DFT results

Q: What does GGA-PBEsol give for BaCaMg4P4 (Cmme)?
A: The mh* (harmonic average over directions) is 0.471 m0.

Q: What does r2SCAN meta-GGA give for rhombohedral Cd2Pb5Se2Te5 (R3m)?
A: The formation energy is -0.52 eV atom⁻¹.